{"formula": "MoCo₂B₄", "sg": "Immm", "xc": "r2SCAN + SOC", "remark": "not checked against measurements", "dimensionless electron–phonon coupling λel-ph": 0.182, "transport electron-phonon coupling constant λtr along a": 0.172, "b-axis transport EPC constant": 0.213, "λtr,c": 0.180, "ω_log [meV]": 35.1}